Formula; System; Theory; Result
single-silanol-terminated (101) surface of α-cristobalite SiO2 with a hydroxyl density of 4.9 nm⁻²; etch step (*O)SiF2(CH3) + HCl(g) → *OH + SiClF2(CH3)(g) (HCl breaking the last Si-O back bond), 1.63 nm² cell; r2SCAN+rVV10; final-state length of the newly formed O–H bond 0.97 Å
hydroxylated anatase TiO2(001) with 4.7 terminal OH/nm²; "reaction O-Ti(OiPr)3* → O-Ti(OH)(OiPr)2* + MeCH=CH2 (alkene elimination; following O-H* + Ti(OiPr)4 → O-Ti(OiPr)3* + iPrOH; the grafted Ti is bonded to one O and one OH of the surface), 1.28 nm² cell"; r2SCAN+rVV10; "bond length d_O–H in the reaction product (shorter of two new bonds) 0.97 Å; length of the longer of the two newly formed O–H bonds in the product 0.97 Å"